We ran DFT-r2SCAN on trigonal AlCaIrO6 [P-31c] and found that its field gradient Vzz (Ca) is -1.87 ×10²¹ V/m², its field gradient's asymmetry (Ca) is 0.43, its quadrupole coupling size (Ca) is 1.85 MHz, its highest NQR line (Ca) is 0.388 MHz, its field gradient Vzz (Al) is 0.48 ×10²¹ V/m² and its field gradient's asymmetry (Al) is 0.97.

We ran r2SCAN+rVV10 on monoclinic EuGe2La2S8 [Cc] and found that its field gradient Vzz (Eu) is -11.0 ×10²¹ V/m², its field gradient's asymmetry (Eu) is 0.47, its quadrupole coupling size (Eu) is 241 MHz and its highest NQR line (Eu) is 69.6 MHz.

When cubic Fe4InNb [F-43m] is calculated with DFT-r2SCAN, the field gradient Vzz (Nb) is 0.00 ×10²¹ V/m², the field gradient Vzz (Fe) is -9.42 ×10²¹ V/m², the field gradient's asymmetry (Fe) is 0.00 and the field gradient Vzz (In) is 0.00 ×10²¹ V/m².

When monoclinic Al2Au5Zn [C2/c] is calculated with DFT-r2SCAN, the field gradient Vzz (Zn) is -7.97 ×10²¹ V/m², the field gradient's asymmetry (Zn) is 0.65, the quadrupole coupling size (Zn) is 23.5 MHz, the highest NQR line (Zn) is 6.60 MHz, the field gradient Vzz (Al) is 1.22 ×10²¹ V/m² and the field gradient's asymmetry (Al) is 0.97.

We ran r2SCAN+rVV10 on orthorhombic InPRa [Pnma] and found that its field gradient Vzz (P) is 7.73 ×10²¹ V/m² and its field gradient's asymmetry (P) is 0.28.

When cubic Fr2LiCmI6 [Fm-3m] is calculated with r2SCAN+rVV10, the field gradient Vzz (Fr) is 0.00 ×10²¹ V/m², the field gradient Vzz (Li) is 0.00 ×10²¹ V/m², the field gradient Vzz (I) is 14.4 ×10²¹ V/m², the field gradient's asymmetry (I) is 0.00, the quadrupole coupling size (I) is 240 MHz and the highest NQR line (I) is 71.9 MHz.

When monoclinic Ca4GaPd [C2/c] is calculated with DFT-r2SCAN, the field gradient Vzz (Pd) is -8.61 ×10²¹ V/m², the field gradient's asymmetry (Pd) is 0.76, the quadrupole coupling size (Pd) is 137 MHz, the highest NQR line (Pd) is 37.8 MHz, the field gradient Vzz (Ga) is 6.62 ×10²¹ V/m² and the field gradient's asymmetry (Ga) is 0.16.

When cubic CuSc5Te8 [F-43m] is calculated with r2SCAN+rVV10, the field gradient Vzz (Cu) is 0.00 ×10²¹ V/m².

We ran r2SCAN+rVV10 on triclinic BaNiScSe3 [P-1] and found that its field gradient Vzz (Ba) is -5.89 ×10²¹ V/m², its field gradient's asymmetry (Ba) is 0.23, its quadrupole coupling size (Ba) is 33.6 MHz, its highest NQR line (Ba) is 17.0 MHz, its field gradient Vzz (Ni) is 5.28 ×10²¹ V/m² and its field gradient's asymmetry (Ni) is 0.35.

We ran DFT-r2SCAN on AgInS2 [R-3m] and found that its field gradient Vzz (Ag) is -0.168 ×10²¹ V/m², its field gradient's asymmetry (Ag) is 0.00, its field gradient Vzz (In) is 0.55 ×10²¹ V/m², its field gradient's asymmetry (In) is 0.00, its quadrupole coupling size (In) is 10.3 MHz and its highest NQR line (In) is 1.71 MHz.

We ran DFT-r2SCAN on Pt7InAs2 [I4/mmm] and found that its field gradient Vzz (In) is 0.45 ×10²¹ V/m², its field gradient's asymmetry (In) is 0.00, its quadrupole coupling size (In) is 8.47 MHz, its highest NQR line (In) is 1.41 MHz, its field gradient Vzz (As) is 0.31 ×10²¹ V/m² and its field gradient's asymmetry (As) is 0.00.

We ran DFT-r2SCAN on triclinic C4K3N4O2Tc [P-1] and found that its field gradient Vzz (Tc) is -11.1 ×10²¹ V/m², its field gradient's asymmetry (Tc) is 0.12, its quadrupole coupling size (Tc) is 34.6 MHz, its highest NQR line (Tc) is 5.77 MHz, its field gradient Vzz (O) is -7.40 ×10²¹ V/m² and its field gradient's asymmetry (O) is 0.03.

When monoclinic F6LiMo [C2/m] is calculated with r2SCAN+U, the field gradient Vzz (Li) is -0.052 ×10²¹ V/m², the field gradient's asymmetry (Li) is 0.15, the quadrupole coupling size (Li) is 0.050 MHz, the highest NQR line (Li) is 0.025 MHz, the field gradient Vzz (Mo) is 17.1 ×10²¹ V/m² and the field gradient's asymmetry (Mo) is 0.13.

When Cu2RhSe4 [P2/m] is calculated with DFT-r2SCAN, the field gradient Vzz (Cu) is 4.53 ×10²¹ V/m², the field gradient's asymmetry (Cu) is 0.26, the quadrupole coupling size (Cu) is 24.1 MHz, the highest NQR line (Cu) is 12.2 MHz, the field gradient Vzz (Rh) is -1.82 ×10²¹ V/m² and the field gradient's asymmetry (Rh) is 0.55.

We ran r2SCAN+rVV10 on monoclinic Sb5Sc6Te [C2/m] and found that its field gradient Vzz (Te) is -0.38 ×10²¹ V/m² and its field gradient's asymmetry (Te) is 0.39.

When hexagonal MgPdY [P-62m] is calculated with DFT-r2SCAN, the field gradient Vzz (Y) is 1.72 ×10²¹ V/m², the field gradient's asymmetry (Y) is 0.09, the field gradient Vzz (Mg) is 0.48 ×10²¹ V/m², the field gradient's asymmetry (Mg) is 0.36, the quadrupole coupling size (Mg) is 2.29 MHz and the highest NQR line (Mg) is 0.670 MHz.

We ran DFT-r2SCAN on Ba2Fe2P2N [C2/m] and found that its field gradient Vzz (P) is -0.74 ×10²¹ V/m², its field gradient's asymmetry (P) is 0.58, its field gradient Vzz (N) is -1.18 ×10²¹ V/m², its field gradient's asymmetry (N) is 0.23, its quadrupole coupling size (N) is 0.584 MHz and its highest NQR line (N) is 0.472 MHz.

When monoclinic Ni3Se4Sn [C2] is calculated with DFT-r2SCAN, the field gradient Vzz (Sn) is 0.80 ×10²¹ V/m² and the field gradient's asymmetry (Sn) is 0.72.

We ran r2SCAN+U on triclinic CrF8In2Pb [P-1] and found that its field gradient Vzz (Pb) is -16.5 ×10²¹ V/m², its field gradient's asymmetry (Pb) is 0.92, its field gradient Vzz (In) is -13.5 ×10²¹ V/m², its field gradient's asymmetry (In) is 0.33, its quadrupole coupling size (In) is 252 MHz and its highest NQR line (In) is 41.6 MHz.

When NiRu2Ir3 [C2/m] is calculated with DFT-r2SCAN, the field gradient Vzz (Ni) is 1.72 ×10²¹ V/m², the field gradient's asymmetry (Ni) is 0.37, the quadrupole coupling size (Ni) is 6.72 MHz, the highest NQR line (Ni) is 3.44 MHz, the field gradient Vzz (Ru) is -3.30 ×10²¹ V/m² and the field gradient's asymmetry (Ru) is 0.30.

We ran DFT-r2SCAN on cubic Cu3O12Pd4 [Im-3] and found that its field gradient Vzz (Cu) is -10.7 ×10²¹ V/m², its field gradient's asymmetry (Cu) is 0.03, its quadrupole coupling size (Cu) is 56.7 MHz, its highest NQR line (Cu) is 28.4 MHz, its field gradient Vzz (O) is -19.2 ×10²¹ V/m² and its field gradient's asymmetry (O) is 0.24.

We ran DFT-r2SCAN on orthorhombic BMgRh3 [Amm2] and found that its field gradient Vzz (Mg) is 0.99 ×10²¹ V/m², its field gradient's asymmetry (Mg) is 0.63, its quadrupole coupling size (Mg) is 4.78 MHz, its highest NQR line (Mg) is 1.34 MHz, its field gradient Vzz (B) is 0.29 ×10²¹ V/m² and its field gradient's asymmetry (B) is 0.22.

We ran DFT-r2SCAN on orthorhombic Ga3ZnZr4 [Pmm2] and found that its field gradient Vzz (Zn) is 2.39 ×10²¹ V/m², its field gradient's asymmetry (Zn) is 0.36, its quadrupole coupling size (Zn) is 7.05 MHz and its highest NQR line (Zn) is 2.06 MHz.

We ran r2SCAN+U on monoclinic MgMnNa2O4 [P2/m] and found that its field gradient Vzz (Mg) is 1.45 ×10²¹ V/m², its field gradient's asymmetry (Mg) is 0.16, its quadrupole coupling size (Mg) is 6.99 MHz, its highest NQR line (Mg) is 2.09 MHz, its field gradient Vzz (Mn) is -6.92 ×10²¹ V/m² and its field gradient's asymmetry (Mn) is 0.31.